| compound | symmetry | functional | result |
|---|---|---|---|
| trigonal RbCrTeO$_6$ | P312, #149 | DFT (r2SCAN) | net magnetic moment 0.00 μB/atom |
| orthorhombic VCo$_5$Ni$_6$ | Immm, #71 | r2SCAN + spin-orbit coupling | orbital moments (spins along b, V) -0.016 μB; orbital moments (spins along c, V) -0.010 μB |